Calculated properties

| Formula | Space group | System | Method | Result |
|---|---|---|---|---|
| InGaZnO4 | R3m | Cd substituting for In, 1 in 4 | AM05 | total spin moment ms of the cell 0.994 Bohr magnetons; maximum atom-resolved spin moment 0.147 Bohr magnetons |
| RuIr3 | P63/mmc | Ni substituting for Ir, 1 in 18 | TM | density of electronic states g(E) within roughly 0.4 eV on either side of the Fermi level 1.125 states/eV per atom |